Calculated properties

formula, symmetry, theory, reflectance dip wavelength [nm], R at the reflectance dip [%]
SrCuIn2, Cmcm, r2SCAN, 700, 52
Sr2Pt, Fm-3m, r2SCAN, 410, 14
MgTiIrPt, I-4m2, r2SCAN, 470, 50
Y2ThSi4, Immm, r2SCAN, 440, 38
Y2Ag2Sn, P4/mbm, r2SCAN, 500, 49
LaY2Pd2AgIn3, Amm2, r2SCAN, 400, 46
Y2Pd9Ag, P4/mmm, r2SCAN, 630, 45
ordered V3Sn0.5Si0.5, Pm-3, r2SCAN, 440, 55
NaLaCu2P2, P-3m1, r2SCAN, 490, 31
Zr3Ru4Al, R-3m, r2SCAN, 690, 47
Y4Ru3In, P4/mmm, r2SCAN, 400, 41
ordered Hf0.5Zr0.5Fe, P4/mmm, r2SCAN, 450, 50
Ti6PdAs2, P-62m, r2SCAN, 440, 49
CaIr, P63/mmc, r2SCAN, 660, 36
SrPd2SnBi, P4/nmm, r2SCAN, 450, 29
Sc4RuRh2Sn, R-3m, r2SCAN, 550, 36
Er2Mg, I4/mmm, r2SCAN, 670, 49
ScHf4Ti, C2, r2SCAN, 720, 53
BaNiAs2, Fmm2, r2SCAN, 520, 35
Y3NiGa5, P-62m, r2SCAN, 420, 48
Ni3Au2Al2, R-3m, r2SCAN, 440, 40
BaLa2YRu, P4/mmm, r2SCAN, 670, 48
Y3ZnC, Pnma, r2SCAN, 460, 42
Mg3Pd4Sn, I4/mmm, r2SCAN, 460, 32
MoAs, P-6m2, r2SCAN, 600, 44
Sc6AsS5, C2/m, r2SCAN, 480, 7
Sr6ZnIn5, Cmmm, r2SCAN, 580, 56
Mn3Co, Immm, r2SCAN, 740, 49
Zr3RuAl3Si2, P-62m, r2SCAN, 560, 48
Y4Cu2AgAl, R-3m, r2SCAN, 430, 39
SrRu2Ge2B, P4/mmm, r2SCAN, 530, 37
YSc2AgC, P4/mmm, r2SCAN, 660, 42